BaHBrCl (Pm), at p = 2 GPa
functional: hybrid DFT (HSE06)
calculated electronic band gap: 6.4 eV

Bi2Mg4AsPO12 (Amm2), at p = 6 GPa
functional: DFT (r2SCAN)
volume change: -5.650 %